Hf<sub>2</sub>CuGe<sub>4</sub> (Cmcm), r2SCAN structure, axes c < a < b
functional: PBEsol
⟨v<sub>F</sub>⟩: 5.96 ×10⁵ m/s

HCHO adsorbed on N/Ti-terminated TiN(100)
functional: rev-vdW-DF2
change in zero-point energy upon adsorption: 0.06 eV
q<sub>ads</sub> (Bader): -0.94 e
work function shift on adsorption at 1 adsorbate per 1.07 nm²: 0.56 eV
highest unscaled harmonic adsorbate frequency ω<sub>max</sub>: 2899 cm-1